First-principles data

Within MACE-MPA-0 (machine-learned potential), Ta$_{2}$Nb$_{2}$CN$_{3}$ (P3m1) is found to have a volume of 11 Å³ per atom.

Within DFT-PBEsol, Fe2Co3Pt (Cmmm) (-3% uniaxial strain along [001]) is found to have a longest distance from Pt to its first shell of neighbours of 2.888 Å and a mean transverse strain of 1.170 %.

Within revTPSS, scandium tantalate (ScTaO$_{4}$) (I4$_{1}$/a) is found to have a computed smallest direct gap of 4.247 eV.

Within DFT-PBE, tetragonal SrTiO3 (I4/mcm) (-2% biaxial strain in the (001) plane) is found to have a lattice constant a of 5.453 Å, a lattice constant c of 8.025 Å, a density of 5.108 g/cm³, a mean distance to the nearest neighbour of 2.091 Å, a shortest distance from Sr to its first shell of neighbours of 2.613 Å and a longest distance from Sr to its first shell of neighbours of 2.964 Å. In experiments on unstrained SrTiO3 (Pm-3m), the density is 5.13 g/cm³ (synthetic). In experiments on unstrained SrTiO3 (tetragonal, I4/mcm), a = 5.51, c = 7.798 Å (below 105 K).